DFT results

Crystal  Case  Theory  Remark  q<sub>Bader</sub>(Sb), fourth atomic layer [e]
clean GaN(0001) with a 2×2 Ga-adatom reconstruction  neutral Sb atom on N's site, 1.05 nm² cell  r2SCAN+rVV10  includes a rearrangement of the surface  -0.76